Q: What does r2SCAN+D3(BJ)-ATM give for the (11-20) surface of CaKCO<sub>3</sub>F (P-6m2) (film 5.2 angstroms in thickness)?
A: The electron affinity χ is 1.25 eV.

Task: estimate the DFT-PBE result for SnCuAg<sub>2</sub> (Pmmn).
Answer: length of lattice vector a 4.724 Å, cell length b 5.788 Å, c-axis lattice parameter 5.238 Å, mass density 9.229 g/cm3, mean nearest-neighbour (NN) spacing 2.892 Å and minimum distance between any two atoms 2.885 Å